Calculated properties

With r²SCAN, we obtain for Ti$_{2}$Cu$_{4}$Zn$_{3}$ (#164) a smallest copper–copper separation d$_{min}$ of 2.44 Å, a minimum copper–zinc bond distance d$_{min}$ of 2.51 Å and a minimum titanium–copper bond distance d$_{min}$ of 2.52 Å.

Calculations on HfPt2Ag (I4/mmm) with r²SCAN yield an orbital-resolved DOS at E$_{F}$ for Hf 5d (eV⁻¹ per Hf atom) of 0.61, an orbital-resolved DOS at E$_{F}$ for Pt 5d (eV⁻¹ per Pt atom) of 0.11 and an orbital-resolved DOS at E$_{F}$ for Ag 4d (eV⁻¹ per Ag atom) of 0.055.

Calculations on C$_{10}$H$_{4}$Cl$_{4}$N$_{2}$O$_{2}$ (#15) with r2SCAN+rVV10 yield an energy spacing of the two uppermost valence bands of 0.00 eV.

Calculations on Sc3PdZn8 (R3m) with r²SCAN yield a spectral extent of optical hyperbolicity of 0.00 eV and a mean imaginary part of the interband dielectric function from 800 to 2500 nm of 45.

With r2SCAN+rVV10, we obtain for La$_{2}$AuAlSe$_{5}$ (#36) a minimum aluminum–selenium bond distance d$_{min}$ of 2.42 Å, a minimum gold–selenium bond distance d$_{min}$ of 2.48 Å and a minimum lanthanum–selenium bond distance d$_{min}$ of 3.03 Å.

Calculations on Ga$_{3}$O$_{3}$N (#174) with r²SCAN yield a m*$_{DOS}$ (electrons) of 0.26 m₀, a N$_{C}$ (300 K) of 3.3e+18 cm^-3, an energy offset of the second conduction band from the first of 2.53 eV, a hole effective mass m$_{h}$* of 4.8 m₀, a density of states effective mass of holes of 7.3 m₀ and a N$_{v}$ at 300 K of 4.9e+20 cm^-3.

Calculations on C11H14Cl3NO6 (P21) with r2SCAN+rVV10 yield an E$_{f}$ of -0.39 eV atom⁻¹.

With r²SCAN, we obtain for NbNi$_{6}$Zn (#123) an unsigned quadrupole coupling constant (QCC) of Zn of 1.30 MHz and a highest Zn NQR frequency of 0.389 MHz.

Calculations on Rb2GeP2 (Ibam) with r2SCAN + SOC yield a spin-splitting energy ΔE (VB) of 0.00 meV, a valence-band spin-splitting constant of 0.00 eV Å, a conduction-band spin splitting of 0.00 meV and a spin-splitting coefficient α$_{CB}$ of 0.00 eV Å.

Calculations on Cu$_{2}$CdGeTe$_{2}$Se$_{2}$ (#5) with r2SCAN+rVV10 yield a linear pressure coefficient of E$_{g}$ of 48.4 meV/GPa, a calculated dE_g/d ln V of -2.92 eV, a calculated V(∂E$_{g}$^dir/∂V) of -2.92 eV and a K of 60.2 GPa.

Calculations on La4Rh2Au (I-42d) with r²SCAN (remark: metallic, and in good metals electrons carry most of the heat) yield a bulk modulus divided by modulus of rigidity of 4.81, a speed of longitudinal sound waves of 2.95 km s⁻¹, a transverse sound velocity of 1.19 km s⁻¹, a Debye-averaged speed of sound of 1.35 km s⁻¹, a θ$_{D}$ of 133 K and a minimum lattice contribution to the thermal conductivity of 0.33 W m-1 K-1.

Calculations on rutile magnesium fluoride with r2SCAN shifted to the HSE06 gap yield a direct absorption onset at α = 1 μm⁻¹ of 9.79 eV, a calculated offset of the absorption onset above the band gap of 0.32 eV, a direct absorption onset at α = 10 μm⁻¹ of 10.29 eV, a direct optical absorption coefficient α at λ = 589 nm of 0.00 per μm and an ideal solar conversion efficiency of a 0.5 micron thick PV cell without phonon-assisted absorption of 0.0 %.

With r²SCAN, we obtain for ordered YCuGe$_{0.5}$Si$_{0.5}$ (#187) an ε$_{1}$ at 633 nm of -7.6 and an imaginary part of the dielectric constant at a wavelength of 633 nm of 15.

With r²SCAN, we obtain for CrNi5 (Cmmm) an EFG V$_{zz}$ (Cr) of 1.46 ×10²¹ V/m², a Cr quadrupolar asymmetry parameter η$_{Q}$ of 0.16, an unsigned quadrupole coupling constant (QCC) of Cr of 5.31 MHz and a highest Cr NQR frequency of 2.67 MHz.

Calculations on Ca$_{2}$YPt$_{4}$Ga$_{3}$ (#115) with r²SCAN yield an elastic stiffness C11 of 117 GPa, an elastic stiffness C12 of 80.0 GPa, an elastic stiffness C13 of 93.0 GPa, an elastic stiffness C33 of 175 GPa, an elastic stiffness C44 of 28.3 GPa and an elastic stiffness C66 of 33.1 GPa.

Calculations on CaInAl (#187) with r²SCAN yield an ω$_{p}$ of 5.63 eV, a root mean square (RMS) electron velocity on the Fermi surface of 8.52 ×10⁵ m/s, a resistivity–mean free path product (ρλ) of 13.7 ×10⁻¹⁶ Ω m², a lowest Drude plasma frequency of 4.93 eV, a maximum plasma frequency of 6.82 eV and a ρ × λ (best axis) of 9.87 ×10⁻¹⁶ Ω m².

With r²SCAN, we obtain for HfZr$_{2}$InC (#123) an ε$_{1}$ at 633 nm of 15 and an imaginary part of the dielectric constant at a wavelength of 633 nm of 14.

Calculations on ScMgPd (#107) with r²SCAN yield a reflectance (λ = 450 nm) of 46 %, a reflectance (λ = 550 nm) of 48 %, a reflectance (λ = 633 nm) of 55 % and a reflectance (λ = 650 nm) of 55 %.

Calculations on Rb$_{4}$Co$_{2}$S$_{5}$ (#2) with r2SCAN+rVV10 yield a Rb 4p orbital occupancy per atom of 6.0, a Rb 4p-band center vs. VBM (occupied states) of -10.87 eV, a Co 3d orbital occupancy per atom of 7.4, a Co 3d-band center vs. VBM (occupied states) of -3.04 eV, a S 3p orbital occupancy per atom of 5.0 and a S 3p-band center vs. VBM (occupied states) of -2.23 eV.

With r²SCAN, we obtain for CeUPu$_{2}$N$_{4}$ (#10) a net magnetic moment μ of 1.19 μB per atom.

Calculations on KHC$_{4}$O$_{4}$Cl$_{2}$ (#1) with r²SCAN yield a bulk modulus divided by modulus of rigidity of 2.50, a speed of longitudinal sound waves of 3.85 km s⁻¹, a transverse sound velocity of 1.97 km s⁻¹, a Debye-averaged speed of sound of 2.20 km s⁻¹, a θ$_{D}$ of 268 K and a minimum lattice contribution to the thermal conductivity of 0.72 W m-1 K-1.

Calculations on La$_{2}$CoCuN (#123) with r²SCAN yield a ρλ product along the least favorable axis of 22.4 ×10⁻¹⁶ Ω m².

With r²SCAN, we obtain for hillite Ca$_{2}$Zn(PO$_{4}$)$_{2}$·2H$_{2}$O an energy spacing of the two uppermost valence bands of 0.27 eV.

With r²SCAN, we obtain for Ni$_{14}$PdPt (#38) an orbital-resolved DOS at E$_{F}$ for Ni 3d (eV⁻¹ per Ni atom) of 0.84, an orbital-resolved DOS at E$_{F}$ for Pd 4d (eV⁻¹ per Pd atom) of 0.37 and an orbital-resolved DOS at E$_{F}$ for Pt 5d (eV⁻¹ per Pt atom) of 0.44.